Computed values

According to RPBE ΔSCF on r2SCAN+rVV10 geometries, an O atom (bonded to C, and to Ru of the surface) of intact adsorbed MeCHO on (2×2)-O/Ru(0001) (0.25 ML, hcp hollow) (adsorbate coverage of 0.99 per nm²) (remark: not checked against measurements) has a core-level O 1s binding-energy shift (relative to O bonded to C in gaseous MeCHO, after adding the adsorbate-free surface's work function) of -1.43 eV.
At the HSE06-D3//r2SCAN+rVV10 level, PhEt adsorbed on α-cristobalite SiO2(101) with 4.9 single silanols per nm² (molecularly adsorbed at 0.61 per nm²) (remark: the same calculation in r2SCAN+rVV10 missed its lab check) shows an adsorption energy E_ads (negative = exothermic) of -0.75 eV.
At the PBEsol on HSE06 geometries level, a complex of a Ga-on-Zn antisite defect and a N atom occupying an O lattice site in indium gallium zinc oxide (#10) (Ga and Zn ordered in rows, charge +1, spin 1/2, on the O site with 2 Ga and 2 Zn at a mean 2.03 Å, about Cs symmetry, nucleus: O with 2 Ga at 1.91 Å and 1 Zn at 2.02 Å, 2.88 Å from the atom with the most spin) shows a ¹⁷O Fermi contact term of -8.88 MHz, an anisotropic ¹⁷O hyperfine coupling constant b (A∥ = a + 2b) of -4.20 MHz, a ¹⁷O CQ of 4.19 MHz and a spin-up minus spin-down electron count in the atom's Voronoi cell of 0.024 electrons.
At the r2SCAN+rVV10 level, a substrate-free Hf0.5Zr0.5O2 film 6 cation layers thick, cut parallel to the (110) plane of the tetragonal P42/nmc crystal (hkl relative to a 3.6 Å × 3.6 Å × 5.2 Å cell, alternating Hf and Zr cation planes, each surface covered with 2 HF per 26 Å² cell) (remark: not checked against measurements; it may have no barrier to the lower form; only metastable) shows an average bond length in cation layer 1 from the surface (averaged over both surfaces) of 2.173 angstrom, an average bond length in cation layer 2 from the surface (averaged over both surfaces) of 2.131 angstrom and an average bond length in cation layer 3 from the surface (averaged over both surfaces) of 2.153 angstrom.
According to RPBE//rev-vdW-DF2, the reaction N2O* → N2* + O* on Rh(111) (remark: the reactant is unbound in this method, so this means little) has an activation barrier relative to the adsorbed reactant of 0.17 eV.
According to RPBE, substitutional Rh on the Si sublattice paired with a single Si vacancy in rhodium monosilicide (#62) (remark: the same calculation in r2SCAN missed its lab check on diffusion in compounds; a lower path may exist) has an Em (∥ a) of 1.44 eV, a diffusion activation energy Q along the a axis, defect formation plus migration, stoichiometric composition at 300 °C of 5.91 eV, a migration barrier along b of 0.77 eV, an E_f + Em for diffusion along [010], stoichiometric crystal at 300 °C of 5.25 eV, an Em along c of 1.44 eV and an activation energy for diffusion along c (formation + migration), stoichiometric crystal at 300 °C of 5.91 eV.
At the PBE0-D3(BJ) level, gaseous IrHCl2 shows a triplet → BS singlet spin-state energy ΔE of 22.1 kJ mol⁻¹.
According to DFT-HSE06, a substitutional Cu impurity in elemental silicon (charge 0, spin 1/2, about Cs symmetry, nucleus: Cu with 4 Si at 2.28 to 2.37 Å, part of the defect, 2.37 Å from the atom with the most spin) (remark: transition-metal guests' couplings missed their lab check; not the lowest state that a search found; not HSE06's ground state; may be spin-contaminated; sensitive to the k-mesh; much of the isotropic part may be the PAW potential's error; rough, as it's sensitive to the k-mesh; the orbital term is left out, and may be large) has an isotropic hyperfine coupling constant a_iso for ⁶³Cu of -78.0 MHz.
According to PBEsol (partly with r2SCAN force constants) + T-matrix and Boltzmann transport, Te on C's site in C (Fd-3m) (charge -1, 1 unpaired electron, Te relaxed off the site, no free-carrier scattering, 1e20 defects/cm³, 300 K, relaxation-time approximation) (remark: the same calculation in r2SCAN missed its lab check on dopants that give free carriers; leaves out scattering by the defect's spin or reorientation; from a small supercell, whose images affect the defect strongly) has an upper cutoff frequency for 50% of the cumulative phonon thermal conductivity of 9.1 THz and a cutoff phonon mean free path for 50% accumulation of κ_lat of 110 nm.
At the DFT-r2SCAN level, an In atom (with a share of the trapped electrons; neighbours O at 2.12, 2.14 and 2.16 Å; H at 2.11 Å; nearest metal In at 2.83 Å; 2.11 Å from the defect) at an O vacancy holding one H (charge -1; as H on metal; the missing O was bonded to 2 In and 1 Ga; nearest metals Ga at 1.7 Å, In at 2.3 Å, In at 2.4 Å, Ga at 3.1 Å and In at 3.2 Å) in a-In-Ga-O (cation ratio In:Ga = 1:1) (remark: a learned potential made the glass; metals trap two of the electrons, and in HSE06 such forms are almost never as stable as charge +1) shows a change in atomic-sphere s occupancy Δns (same atom, with the defect minus without) of 0.14.
According to DFT-r2SCAN, a-In-Zn-O (In:Zn = 1:2) containing an O_i defect (site where the 0 charge state forms a peroxide anion, one O coordinated to three Zn at 2.04, 2.05 and 2.11 Å, the other to two Zn at 2.01 and 2.02 Å) (remark: a learned potential made the glass; not checked against measurements, and a related check on crystals missed; one site in one model; in a larger cell the conduction band may take its electrons) has a transition level (0/2-) above Ev of 0.76 eV.
According to HISS, interstitial H near the interface of amorphous HfO2 on amorphous In2O3 (3.0 Å into the amorphous HfO2 from interface 2, bonded to 1 O at charge +1, bonded to 3 Hf at charge -1) (remark: one site in one model; shallow levels aren't counted) has a most stable charge state over the full EF range of the a-In2O3 bandgap of 1 e.
At the detailed balance with unit sticking on RPBE//rev-vdW-DF2 level, BH2OC(CH3)(CHC(CH3)(O)) adsorbed on the Mo(321) surface (remark: the same calculation in rev-vdW-DF2 missed its lab check on binding energies) shows a base-10 logarithm of the desorption rate constant in s⁻¹ at 200 °C of -1.3, a base-10 logarithm of the desorption rate constant in s⁻¹ at 300 °C of 2.2 and a base-10 logarithm of the desorption rate constant in s⁻¹ at 400 °C of 4.7.
At the rev-vdW-DF2 level, CH3C(CH2)CH3/MoSi2(110) (tetragonal phase, Mo/Si-terminated) (remark: this method missed its lab check on binding energies) shows a harmonic ΔG_ads at 200 °C, 10 Pa of 0.22 eV, a harmonic ΔG_ads at 300 °C, 10 Pa of 0.51 eV and a harmonic ΔG_ads at 400 °C, 10 Pa of 0.80 eV.
According to B3LYP-D4/C-PCM with no outer waters, [Hf(C2O4)(OH)3(H2O)]⁻ in aqueous solution (distorted octahedral, singlet, ligand bound by 2 carboxyl O; ligand, in any protonation state: oxalate) has a length of the shortest bond between Hf and a carboxyl O of the ligand of 2.198 angstrom, a longest Hf–O(carboxyl) bond length of 2.204 angstrom, a shortest hafnium–hydroxide bond length of 2.009 angstrom, a greatest hafnium–oxygen distance to coordinated OH⁻ of 2.015 angstrom and a Hf–OH2 bond length of 2.363 angstrom.
According to transition-state theory on ωB97M-V//PBE0-D3(BJ), the gas-phase reaction BMe2(O2CH) → BHMe2 + CO2 (remark: not checked against measurements) has a log10 of the first-order rate coefficient at the high-pressure limit, in s⁻¹, at 200 °C of -2.2, a log10 of the first-order rate coefficient at the high-pressure limit, in s⁻¹, at 300 °C of 0.6 and a log10 of the first-order rate coefficient at the high-pressure limit, in s⁻¹, at 400 °C of 2.6.